With DFT-HSE06, we obtain for the $\mathrm{Sr_{Zr}}$–$\mathrm{C_{O}}$ complex in m-zirconium dioxide (charge +1, spin 1/2, on the O site with 3 Zr at a mean 2.09 Å, about C1 symmetry, nucleus: Zr with 7 O at 2.02 to 2.42 Å and 1 C at 2.77 Å, 2.77 Å from the atom with the most spin) (remark: this charge is never the stable one) a quadrupolar coupling constant of ⁹¹Zr of -37.8 MHz, an asymmetry parameter η of 0.71, a ∫(ρ↑ − ρ↓) dV over the atom's Voronoi cell of 0.032 electrons, a s contribution to the site's PAW-sphere spin magnetisation of 0.001 electrons, a d-orbital spin population in the atom's PAW sphere of 0.020 electrons and a f-projected spin magnetization within the atom's PAW sphere of 0.001 electrons.

With DD-PBE0 on HSE06 geometries, we obtain for the $\mathrm{F_{O}}$–$\mathrm{C_{O}}$ complex in HZO (space group Pc, no. 7) (polar orthorhombic phase, Hf and Zr in alternate (001) planes, charge -2, spin 1/2, on the O site with 1 Hf and 2 Zr at a mean 2.11 Å and the O site with 2 Hf and 2 Zr at a mean 2.19 Å, about C1 symmetry, nucleus: Zr with 7 O at 2.08 to 2.22 Å, 3.31 Å from the atom with the most spin) (remark: not checked against measurements) a quadrupolar coupling constant of ⁹¹Zr of 14.0 MHz.